formula, space group, case, method, remark, result, observed
Na2MgPb, P63/mmc, electrons, HSE06+SOC, -, thermopower S with 1e+18 carriers/cm³ at 900 K -25 μV K⁻¹; thermopower S with 1e+19 carriers/cm³ at 900 K -28 μV K⁻¹; thermopower S with 1e+20 carriers/cm³ at 900 K -60 μV K⁻¹; thermopower S with 1e+21 carriers/cm³ at 900 K -90 μV K⁻¹, -
BaSc2Si3O10, #11, at 300 K, DFT (r2SCAN), -, median mean free path Λ of thermal energy carriers 40 nm; v_median of heat-carrying phonons 3.0 km s⁻¹; thermal-conductivity-weighted median phonon lifetime 13 ps, -
rutile magnesium difluoride, -, "magnesium 2p core state, reference: magnesium, in space group 194", DFT (r2SCAN), -, E_B measured from E_VBM 47.29 eV; shift in binding energy -2.21 eV; initial-state shift -5.70 eV; screening contribution to the core-level shift 3.49 eV, -
ordered Sr0.5Ca0.5TiGeO5, #4, -, DFT (r2SCAN), -, high-frequency edge of the phonon DOS 888 cm-1; highest Γ-point LO phonon wavenumber 885 cm-1; average phonon frequency 377 cm-1; Debye temperature θ_D from the average phonon frequency 723 K; width of the widest forbidden frequency range between phonon bands 44 cm-1; ZPE 70.1 meV per atom, -
RbZnBP2O8, #2, at 600 K, DFT (r2SCAN), -, 50% thermal conductivity accumulation frequency 50 cm-1; 90% thermal conductivity accumulation frequency 700 cm-1, -
Zr5Ge4, #92, at 600 K, DFT (r2SCAN), -, wavenumber below which modes carry 50% of the heat in a polycrystal with 100 nm grains 67 cm-1; wavenumber below which modes carry 90% of the heat in a polycrystal with 100 nm grains 172 cm-1, -
NaHoS2, #166, hole carriers, hybrid DFT (HSE06), -, thermopower S with 1e+18 carriers/cm³ at room temperature 576 μV K⁻¹; thermopower S with 1e+19 carriers/cm³ at room temperature 379 μV K⁻¹; thermopower S with 1e+20 carriers/cm³ at room temperature 199 μV K⁻¹; thermopower S with 1e+21 carriers/cm³ at room temperature 88 μV K⁻¹, -
ordered Ba0.5Sr0.5CuSeF, #99, -, DFT (r2SCAN), -, highest thickness-shear piezoelectric coupling K² 0.2 %; thin-film piezo coefficient e31f (max.) 0.15 C m⁻²; energy harvesting figure of merit in the optimum orientation 0.21 GPa, -
Ag2CdGeS4, I-42m, -, DFT (r2SCAN), -, phonon free energy F_ph(50 K) 32 meV per atom; phonon free energy F_ph(100 K) 26 meV per atom; phonon free energy F_ph(200 K) 3 meV per atom; phonon free energy F_ph(298 K) -31 meV per atom; phonon free energy F_ph(600 K) -176 meV per atom; phonon free energy F_ph(1000 K) -427 meV per atom, -
defect chalcopyrite cadmium gallium sulfide, -, -, DFT (r2SCAN), -, avg. on-site spring constant k of Cd 95 N/m; avg. on-site spring constant k of Ga 185 N/m; avg. on-site spring constant k of S 148 N/m, -
La2Si2O7, P1, at 300 K, DFT (r2SCAN), -, 50% thermal conductivity accumulation frequency 54 cm-1; 90% thermal conductivity accumulation frequency 182 cm-1, -
HoCuGe, #194, hole carriers, hybrid DFT (HSE06), -, thermopower S with 1e+18 carriers/cm³ at room temperature -12 μV K⁻¹; thermopower S with 1e+19 carriers/cm³ at room temperature -12 μV K⁻¹; thermopower S with 1e+20 carriers/cm³ at room temperature -12 μV K⁻¹; thermopower S with 1e+21 carriers/cm³ at room temperature -8 μV K⁻¹, -
SnB4O7, Pmn21, -, DFT (r2SCAN), -, "root mean square displacement (RMSD) of Sn along the crystallographic a axis at 298 K 0.078 Å; RMS atomic displacement (Sn, b axis, 298 K) 0.103 Å; r.m.s. amplitude of thermal vibration of Sn along the c-axis at T = 298 K 0.080 Å; root mean square displacement (RMSD) of B along the crystallographic a axis at 298 K 0.059 Å; RMS atomic displacement (B, b axis, 298 K) 0.060 Å; r.m.s. amplitude of thermal vibration of B along the c-axis at T = 298 K 0.059 Å", -
Sm(SeO3)Cl, #62, -, DFT (r2SCAN), -, high-frequency edge of the phonon DOS 903 cm-1; highest Γ-point LO phonon wavenumber 903 cm-1; average phonon frequency 298 cm-1; Debye temperature θ_D from the average phonon frequency 572 K; width of the widest forbidden frequency range between phonon bands 106 cm-1; ZPE 55.4 meV per atom, -
CuZn2(AsO4)2, P-1, -, DFT (r2SCAN), -, avg. on-site spring constant k of Cu 221 N/m; avg. on-site spring constant k of Zn 151 N/m; avg. on-site spring constant k of As 763 N/m; avg. on-site spring constant k of O 271 N/m, -
ordered Sr1.25Ca0.75Si, #6, -, r²SCAN+SOC, "The undoped crystal's own electrons and holes change the coefficient by 10 μV/K or more up to 10¹⁸ per cm³ at 600 K and up to 10¹⁹ at 900 K, and the second set's often at heavier doping and lower temperature too. Those values, of which some even have their sign reversed, hang on the gap, and on giving electrons and holes the same relaxation time. r2SCAN usually makes a gap too narrow. HSE06 gives these bands a gap of 0.84 eV", largest principal value of the undoped σ/τ tensor at 600 K 0.025 ×10¹⁸ per Ω m s; largest principal value of the undoped σ/τ tensor at 900 K 0.37 ×10¹⁸ per Ω m s; undoped electrical conductivity over relaxation time along the second principal axis at 600 K 0.0077 ×10¹⁸ per Ω m s; undoped electrical conductivity over relaxation time along the second principal axis at 900 K 0.11 ×10¹⁸ per Ω m s; undoped σ/τ along the least conducting axis at 600 K 0.0054 ×10¹⁸ per Ω m s; undoped σ/τ along the least conducting axis at 900 K 0.090 ×10¹⁸ per Ω m s, -
CaPb3, #221, -, PBEsol+SOC, -, energy below which phonons contribute half of the electrical resistivity at 77 K 6.7 meV, -
half-Heusler GdNiSb, -, at 300 K, DFT (r2SCAN), -, cubic force at classical thermal amplitudes (% of harmonic) 14; four-phonon scattering as a percentage of all scattering of heat-carrying phonons 9; coherence contribution to lattice thermal conductivity in percent 1, -
Y2V2O7, P-1, at 300 K, r²SCAN+U, -, wavenumber below which modes carry 50% of the heat in a polycrystal with 100 nm grains 72 cm-1; wavenumber below which modes carry 90% of the heat in a polycrystal with 100 nm grains 192 cm-1, -
Cs2NaGaF6, R-3m, at 300 K, DFT (r2SCAN), -, 50% thermal conductivity accumulation frequency 35 cm-1; 90% thermal conductivity accumulation frequency 84 cm-1, -
KAl(BH4)4, #70, mobile electrons, HSE06+SOC, -, highest power factor normalised by the relaxation time at room temperature 14 ×10¹⁰ W/(m K² s); highest power factor normalised by the relaxation time at 600 K 30 ×10¹⁰ W/(m K² s); highest power factor normalised by the relaxation time at 900 K 39 ×10¹⁰ W/(m K² s), -
trilithium niobate, #217, mobile electrons, HSE06+SOC, -, thermopower S with 1e+18 carriers/cm³ at room temperature -622 μV K⁻¹; thermopower S with 1e+19 carriers/cm³ at room temperature -425 μV K⁻¹; thermopower S with 1e+20 carriers/cm³ at room temperature -232 μV K⁻¹; thermopower S with 1e+21 carriers/cm³ at room temperature -80 μV K⁻¹, -
ordered Mg0.5Zn0.5Se, #115, -, r²SCAN and r²SCAN+rVV10, signs depend on the cell's orientation, r13 1.38 pm/V; r51 1.14 pm/V, -
ordered CuGa0.5Al0.5Se2, #82, -, DFT (r2SCAN), -, wavenumber of the most intense Raman band 184 cm-1; percent area of the most intense Raman band 51; Raman efficiency of the strongest peak 6500 ×10⁻⁹ per cm per sr; total Raman efficiency S_tot 13000 ×10⁻⁹ per cm per sr; ⟨ε_∞⟩ 8.10, "CuGa0.5Al0.5Se2 (alloy, I-42d): electronic permittivity 6.48 (single crystal, in the basal plane, from reflectivity at 3000-4000 cm-1, infrared reflectivity)"